Simulation summary

When an unsupported w-AlN(0001) film (P6_3mc, 7 cation layers) (2×2 periodicity with 3 × (OH⁻ on the positive-polarization face + H⁺ on the negative-polarization face), La_Al doping of 1 per 33 Å² cell in the middle layers) is calculated with r²SCAN+rVV10 (remark: not checked against measurements; sensitive to the arrangement of H; its sign can depend on which middle layer the dopants took), the change on doping in the vacuum-level step (polarization's positive face minus polarization's negative face) is -0.24 eV.

We ran optB88-vdW on rev-vdW-DF2 geometries on an ordered monolayer of the thiol C11H25NS (R-SH → RS* + H*, R = 11-aminoundecyl, H* on a surface anion) on ZrO2(-111) (monoclinic, clean surface) (remark: this kind of calculation missed its lab check; at one density or more, protons moved, so the layer isn't quite the equation's product) and found that its packing density with the lowest energy per molecule (out of 2.25 and 4.51) is 2.25 molecules/nm².

When F interstitial at the 1/2⟨111⟩ screw dislocation in elemental tantalum (Im-3m, cubic) (1/2⟨111⟩ dislocation, line along ⟨111⟩, one defect every 8.5 Å along the dislocation) is calculated with r²SCAN on PBEsol geometries (remark: this method missed its lab check), the binding energy to the dislocation (positive if they attract) is 0.13 eV.

When an O vacancy near the interface of SiO2 on the polar faces of GaN (1.4 Å into the amorphous SiO2 from interface 2, the N face, (000-1), of GaN against SiO2) is calculated with HSE (remark: one site in one model; shallow levels aren't counted; includes a wider rearrangement of the stack), the stable charge with the Fermi level at the VBM of GaN is 2 e and the stable charge with the Fermi level at the CBM of GaN is 0.00 e.